First-principles data

Crystal	System	Theory	Remark	Molecular adsorption energy (negative if bound) [eV]
amorphous SiO2 surface bearing 4.1 OH groups per nm²	bis(ethylcyclopentadienyl)ruthenium adsorbed on a full inhibitor layer of butanoic acid (bound by nPrCOOH + OH* → C4H7O2* + H2O; 3.4 per nm²), 1.45 nm² cell	rev-vdW-DF2//r2SCAN+rVV10	not checked against measurements; one patch of a glass that a learned potential made; the slab has a lower form	-0.80